Relaxed structures from a DFT study of the gas-phase protolysis WH2Cp2 + CH3C(O)OH → WH(CH3C(O)O)Cp2 + H2

They can include metastable forms and fragments. Learned potentials proposed many of the starting structures.

A free molecule (12 C, 14 H, 2 O and 1 W atoms, singlet), relaxed in ωB97X-D3(BJ):
29
pbc="F F F"
W 0.244 -0.593 0.075
C -2.816 2.552 -0.012
H -2.758 3.624 -0.238
H -3.514 2.059 -0.705
H -3.212 2.402 1.004
C -1.443 1.909 -0.125
O -1.469 0.624 0.134
O -0.449 2.555 -0.427
C 2.17 -0.46 1.175
H 3.143 -0.571 0.705
C 1.498 0.794 1.414
H 1.814 1.786 1.098
C 0.348 0.494 2.183
H -0.416 1.214 2.468
C 0.258 -0.9 2.383
H -0.537 -1.416 2.916
C 1.395 -1.521 1.757
H 1.66 -2.574 1.817
C -0.417 -0.37 -2.195
H -1.277 0.242 -2.46
C -0.478 -1.731 -1.824
H -1.369 -2.354 -1.838
C 0.838 -2.149 -1.423
H 1.137 -3.164 -1.173
C 1.691 -1.001 -1.562
H 2.77 -0.993 -1.43
C 0.9 0.118 -2.013
H 1.236 1.133 -2.208
H -0.947 -1.71 0.504
